compound & symmetry & system & functional & remark & result \\
\hline
InGaZnO4 & P2/m & Hf on In's site next to interstitial F, with its cations ordered, on the In site with 6 O neighbours at a mean 2.19 Å, net spin 1 μB at charge +1 and 0 μB at charge 0, in a metastable form at charge +1 & DD-r²SCAN & one vibration describes it poorly; from an extrapolated curve; such barriers missed their lab check, and real ones can be far lower & electron capture barrier from Marcus theory (initial charge state +1) 0.38 eV; ΔE$_{b}$ for hole capture, q = 0 (classical, from potential energy curves along the configuration coordinate) 0.00 eV; hole capture barrier from Marcus theory (initial charge state 0) 0.06 eV \\
amorphous gallium zinc oxide with an atomic Ga:Zn ratio of 1:1 & - & Ga atom (bonded to 5 O; 3.90 Å from the defect) at interstitial H (charge +1; as a hydroxyl; nearest metals Ga at 2.3 Å, Zn at 2.4 Å, Zn at 2.5 Å, Ga at 2.7 Å and Ga at 2.8 Å) & r2SCAN meta-GGA & not checked against measurements; a learned potential made the glass; without the cell's charged background, about 0.2 eV higher per unit of positive charge; with the core hole its sign may differ & Ga 1s binding energy shift without final-state effects, relative to the Ga average in the defect-free film 0.07 eV; Ga 1s BE shift (initial state only, same atom, defective minus pristine) 0.06 eV \\
cubic copper (Cu) & Fm$\bar{3}$m, no. 225 & (111) cleavage with Ru replacing Cu atoms at the fracture plane, Ru coverage of the plane 18.09 atoms nm⁻² or 1 per primitive 1×1 cell, no net cell charge, cleavage through a 2.06 Å interlayer gap & RPBE on rescaled r²SCAN geometries & the same calculation in r2SCAN missed its lab check; may be of another magnetic state & change in relaxed work of separation per Ru atom (bulk-to-surface segregation energy, negative if embrittling) 0.25 eV; relative shift of the relaxed separation work from the pure-crystal value 31.1 % \\
amorphous gallium zinc oxide with an atomic Ga:Zn ratio of 2:1 & - & O atom (bonded to 1 Ga and 2 Zn at 1.88 to 2.05 Å), pristine, quenched model 4 & HSE06 on r²SCAN geometries & such values missed their lab check; a learned potential made the glass & oxygen-17 quadrupolar coupling C_Q -3.05 MHz \\
[TeF$_{2}$(OH)$_{3}$]⁻ anion in water & - & square pyramidal, singlet & ωB97M-V/SMD//B3LYP-D4 with 12 explicit outer waters & - & total IAO charge on the outer water molecules -0.23 e \\
α-alumina & - & C at the Al position complexed with an O monovacancy, total spin moment of 1 μB in the -2 charge state and 0 μB in the -3 charge state, with a metastable structure in the -2 charge state & DD-r²SCAN & it has rearranged away from the named sites; the same atoms are lower as another defect; one charge is never the lowest (negative U); a lower electronic state was found & ΔQ (-2/-3) 7.42 amu^½ Å; maximum displacement of any atom between the q = -2 and q = -3 geometries 1.05 Å \\
magnesium oxide (MgO) & - & Au interstitial defect, ground-state configuration along the migration path & r2SCAN meta-GGA & a rival form or path lies close; not checked against measurements & lowest eigenvalue of the elastic dipole tensor in charge state -1, with the Fermi level at the VBM (positive for lattice expansion) 35.0 eV; middle eigenvalue of the elastic dipole tensor, charge state -1, E$_{F}$ at the valence band maximum (positive for lattice expansion) 51.2 eV; highest principal component of the elastic dipole tensor, P$_{max}$ (charge state -1, Fermi level at the valence band maximum, positive for expansion of the host) 55.6 eV \\
ferroelectric LiTaO3 & R3c & interstitial Ag & HSE06 hybrid DFT & a lower state may be missing; a less sure level; may be too deep; less sure for a partly filled d or f shell; the host's gap is unsure; the guest may have taken a host atom's site; this method missed its lab check & (+1/0) CTL above the VBM 5.10 eV; donor ionization energy (+1/0) 0.33 eV \\